First-principles data

We ran LDA on polar orthorhombic (Pca21) ZrO2 with Ti on 6.25% of the cation sites ((001) film at +1% biaxial strain, one quasi-random Zr30Ti2O64 cell, single domain, axis 1 the long one and 3 along the polarization as counted from fluorite) (remark: not checked against measurements) and found that its piezoelectric constant e33 is -2.49 C/m², its piezoelectric constant e31 is -2.72 C/m², its piezoelectric constant e32 is -2.39 C/m², its piezoelectric constant e15 is -0.52 C/m² and its piezoelectric constant e24 is 0.63 C/m². When Ge-doped polar orthorhombic (Pca2_1) Hf0.5Zr0.5O2 with Ge on 3.12% of the cation sites and uncompensated vacancies on 3.12% of the O sites (stress-free, one quasi-random Zr16Hf15GeO62 cell, single domain, axis 1 the long one and 3 along the polarization as counted from fluorite) is calculated with LDA (remark: not checked against measurements), the piezoelectric constant e33 is -1.71 C/m², the piezoelectric constant e31 is -1.24 C/m², the piezoelectric constant e32 is -1.75 C/m², the piezoelectric constant e15 is -0.16 C/m² and the piezoelectric constant e24 is 0.73 C/m². When wurtzite ZnO alloyed with Na and Al at 4.17% and 4.17% of the cation sites, respectively (stress-free, one quasi-random Zn44Na2Al2O48 cell, single domain) is calculated with r2SCAN (remark: not checked against measurements), the piezoelectric constant e33 is 1.23 C/m², the piezoelectric constant e31 is -0.61 C/m², the piezoelectric constant e15 is -0.48 C/m² and the piezoelectric constant e31,f of a clamped film is -1.24 C/m². When wurtzite Al0.67Sc0.33N with 4.17% Ca on the cation sublattice and 4.17% O on the anion sublattice (stress-free, one quasi-random Al30Sc16Ca2N46O2 cell, single domain) is calculated with LDA (remark: not checked against measurements), the piezoelectric constant e33 is 3.26 C/m², the piezoelectric constant e31 is -0.88 C/m², the piezoelectric constant e15 is -0.25 C/m² and the piezoelectric constant e31,f of a clamped film is -3.61 C/m². When wurtzite AlN with Mg on 25% of the cation sites and Hf on 25% of the cation sites (stress-free, one quasi-random Al24Mg12Hf12N48 cell, single domain) is calculated with r2SCAN (remark: not checked against measurements), the piezoelectric constant e33 is 3.12 C/m², the piezoelectric constant e31 is -0.68 C/m², the piezoelectric constant e15 is -0.23 C/m² and the piezoelectric constant e31,f of a clamped film is -3.12 C/m². When polar Pca2₁ orthorhombic HfO2 ((101) film at +3% biaxial strain, single domain, axis 1 the long one and 3 along the polarization as counted from fluorite) is calculated with LDA (remark: not checked against measurements; functionals disagree widely), the piezoelectric constant e33 is -1.69 C/m². When polar orthorhombic (Pca21) HfO2 with Al on 12.5% of the cation sites and compensating vacancies on 3.12% of the O sites, with the dopants filling adjacent cation planes in turn, normal to the polar phase's c axis (stress-free, Hf28Al4O62 cell, single domain, axis 1 the long one and 3 along the polarization as counted from fluorite) is calculated with r2SCAN (remark: not checked against measurements), the piezoelectric constant e33 is -1.10 C/m², the piezoelectric constant e31 is -2.17 C/m², the piezoelectric constant e32 is -1.23 C/m², the piezoelectric constant e15 is -0.42 C/m² and the piezoelectric constant e24 is 0.83 C/m². We ran LDA on Sc-substituted polar orthorhombic HfO2 with Sc on 6.25% of cation sites and 1.56% of the O sites vacant to compensate it ((001) film at -3% biaxial strain, one quasi-random Hf30Sc2O63 cell, single domain, axis 1 the long one and 3 along the polarization as counted from fluorite) (remark: not checked against measurements) and found that its piezoelectric constant e33 is -0.50 C/m², its piezoelectric constant e31 is -0.36 C/m², its piezoelectric constant e32 is -1.50 C/m², its piezoelectric constant e15 is 0.11 C/m² and its piezoelectric constant e24 is 0.91 C/m². We ran r2SCAN on wurtzite Al0.67Sc0.33N with Mg on 2.08% of the cation sites and Hf on 2.08% of the cation sites (stress-free, one quasi-random Al30Sc16HfMgN48 cell, single domain) (remark: not checked against measurements) and found that its piezoelectric constant e33 is 2.50 C/m², its piezoelectric constant e31 is -0.70 C/m², its piezoelectric constant e15 is -0.22 C/m² and its piezoelectric constant e31,f of a clamped film is -2.31 C/m². When polar orthorhombic (Pca21) HfO2 with Ca on 3.12% of the cation sites and compensating vacancies on 1.56% of the O sites ((111) film at -1% biaxial strain, one quasi-random Hf31CaO63 cell, single domain, axis 1 the long one and 3 along the polarization as counted from fluorite) is calculated with PBEsol (remark: not checked against measurements), the piezoelectric constant e33 is -1.37 C/m², the piezoelectric constant e31 is -1.15 C/m², the piezoelectric constant e32 is -1.40 C/m², the piezoelectric constant e15 is -0.15 C/m² and the piezoelectric constant e24 is 0.64 C/m². When polar Pca2₁ orthorhombic Hf0.5Zr0.5O2 ((101) film at -1% biaxial strain, one quasi-random Hf16Zr16O64 cell, single domain, axis 1 the long one and 3 along the polarization as counted from fluorite) is calculated with LDA (remark: not checked against measurements), the piezoelectric constant e33 is -1.76 C/m², the piezoelectric constant e31 is -1.16 C/m², the piezoelectric constant e32 is -1.67 C/m², the piezoelectric constant e15 is -0.17 C/m² and the piezoelectric constant e24 is 0.72 C/m². We ran PBEsol on wurtzite AlN with Li on 12.5% of the cation sites and Si on 25% of the cation sites (stress-free, one quasi-random Al30Si12Li6N48 cell, single domain) (remark: not checked against measurements) and found that its piezoelectric constant e33 is 1.69 C/m², its piezoelectric constant e31 is -0.58 C/m², its piezoelectric constant e15 is -0.29 C/m² and its piezoelectric constant e31,f of a clamped film is -1.10 C/m².